Calculations on Lu4SiCCl4 (#10) with r²SCAN+D3(BJ) yield an alloy formation enthalpy from the R-3m parent compounds Lu2CCl2 and Lu2SiCl2 of 60.90 meV atom⁻¹.